Computed values

With r²SCAN ΔSCF on r²SCAN+rVV10 geometries, we obtain for a surface O atom (bonded to Si, and to Ni of the adsorbate; 0.2 Å below the adsorbate-free surface's top heavy atom) beside the adsorbed product of the step O-H* + Ni(acac)2 → O-Ni(acac)* + Hacac on α-cristobalite SiO2(101) with 4.9 Q³ silanols/nm² (at a coverage of 0.61/nm²) (remark: its lab check passed, but had no case like this; the product may have lower forms) an O 1s BE (vs. E_vac of the adsorbate-free surface, one-point calibration to experiment) of 535.94 eV, a binding energy offset of the oxygen 1s photoemission peak from the substrate's own peak of -2.04 eV, an initial-state contribution to the O 1s core-level shift relative to the substrate peak of -1.35 eV and a final-state component of the O 1s CLS (referenced to the substrate line) of -0.69 eV.

With r²SCAN ΔSCF on r²SCAN+rVV10 geometries, we obtain for an O atom (in C4H10AlO4; bonded to O and C) of the adsorbed product of the step O-AlMe(OiPr)* + O3 → O-AlMe(OCMe2-OOOH)* (earlier: AlMe2(OiPr) monomer binds at O-H and loses Me as CH4) on hydroxyl-terminated α-Al2O3(0001) at a bridging OH coverage of 15.3 nm⁻² (at a coverage of 0.73/nm²) (remark: its lab check passed, but had no case like this; the product may have lower forms; less sure, as electrons probably drifted into a level that the hole pulls down) an O 1s BE (vs. E_vac of the adsorbate-free surface, one-point calibration to experiment) of 537.47 eV, a binding energy offset of the oxygen 1s photoemission peak from the substrate's own peak of 3.23 eV and a final-state component of the O 1s CLS (referenced to the substrate line) of 0.23 eV.

With r²SCAN ΔSCF on r²SCAN+rVV10 geometries, we obtain for a surface O atom (bonded to H and 2 Zr; 0.1 Å above the adsorbate-free surface's top heavy atom) beside reacted H2Se (split into HSe (on Zr) and H (on O)) on bare monoclinic ZrO2(-111) (coverage 0.75 per nm²) (remark: its lab check passed, but had no case like this; other products may be lower) an O 1s BE (vs. E_vac of the adsorbate-free surface, one-point calibration to experiment) of 536.69 eV, a binding energy offset of the oxygen 1s photoemission peak from the substrate's own peak of 1.55 eV, an initial-state contribution to the O 1s core-level shift relative to the substrate peak of 0.39 eV and a final-state component of the O 1s CLS (referenced to the substrate line) of 1.16 eV.